formula & space group & theory & result \\
\hline
BaSrCaWO6 & P-1, No. 2 & r2SCAN meta-GGA & calculated E_g (direct) 3.49 eV; calculated fundamental gap including spin–orbit effects 3.47 eV \\
SrRuCuGe2 & I-4m2, No. 119 & r2SCAN meta-GGA & Ru 4d orbital occupancy per atom 7.6; centroid of the occupied Ru 4d PDOS (E_F = 0) -2.40 eV; Cu 3d orbital occupancy per atom 9.7; centroid of the occupied Cu 3d PDOS (E_F = 0) -3.67 eV; Ge 4s orbital occupancy per atom 1.5; centroid of the occupied Ge 4s PDOS (E_F = 0) -9.00 eV \\
CsNaLaCl5 & C2/c, No. 15 & HSE06 hybrid DFT & calculated E_g (direct) 6.37 eV; calculated fundamental gap including spin–orbit effects 6.24 eV \\
full-Heusler Co2CrAl & - & r2SCAN meta-GGA & reflectivity at 450 nm 62 %; reflectivity at 550 nm 54 %; reflectivity at 633 nm 48 %; reflectivity at 650 nm 48 % \\
La4Rh7Sb6 & Im-3m & r2SCAN meta-GGA & g(E_F) 0.58 per eV per atom \\
ordered CaGa1.5Al2.5 & P-4m2, No. 115 & r2SCAN meta-GGA & shear modulus of elasticity 27.6 GPa; Young's modulus (Y) 72.2 GPa; transverse contraction ratio 0.31; ρ 3.47 g/cm^3; bulk modulus B 61.6 GPa; A_U 0.61 \\
CaCu(CO3)2 & P-1, No. 2 & HSE06 hybrid DFT & calculated E_g (direct) 4.09 eV \\
Sc4NiRh3 & P4/mmm, No. 123 & r2SCAN meta-GGA & elastic stiffness constant C11 224 GPa; elastic stiffness constant C12 88.1 GPa; elastic stiffness constant C13 115 GPa; elastic stiffness constant C33 183 GPa; elastic stiffness constant C44 56.3 GPa; elastic stiffness constant C66 54.5 GPa \\
Ho6Ni2Ga & Immm, No. 71 & r2SCAN meta-GGA & ω_p 1.81 eV; rms Fermi velocity ⟨v_F²⟩^(1/2) 1.88 ×10⁵ m/s; ρ_0λ product 31.3 ×10⁻¹⁶ Ω m²; lowest plasma frequency ω_p 1.60 eV; ω_p,max 2.05 eV; product of bulk resistivity and mean free path (ρ_0λ) along the optimal axis 24.9 ×10⁻¹⁶ Ω m² \\
SrMg9Pd3 & C2/m & r2SCAN meta-GGA & ρ × λ (worst axis) 19.7 ×10⁻¹⁶ Ω m² \\
Lu2CoGa8 & P4/mmm, No. 123 & r2SCAN meta-GGA & ΔH_f -0.46 eV/atom \\
Sr2MnCmO6 & P2_1/c, No. 14 & r2SCAN+U & average Sr Bader charge 1.62 e; average Mn Bader charge 1.99 e; average Bader charge of Cm 2.21 e; average O Bader charge -1.24 e \\